SnNi$_2$Mg (Fm$\bar{3}$m, #225) / r2SCAN + spin-orbit coupling (remark: not checked against measurements) / (ħω_p)² 42.1 eV²
Rh (Fm$\bar{3}$m, #225) / PBEsol (remark: not checked against measurements) / (ħω_p)² 105 eV²